When zinc at the indium position (Zn_In) in c-In2O3 (charge +1, spin 1, on the In site with 6 O at a mean 2.19 Å, about C2 symmetry, nucleus: In with 6 O at 2.11 to 2.25 Å, 4.36 Å from the atom with the most spin, mean of 2 alike) is calculated with DD-PBE0 on HSE06 geometries (remark: a lower, rearranged state exists; the isotropic part lacks core polarization), the isotropic part of the ¹¹⁵In hyperfine interaction is -13.5 MHz and the b(¹¹⁵In) (A∥ = a + 2b) is 0.43 MHz.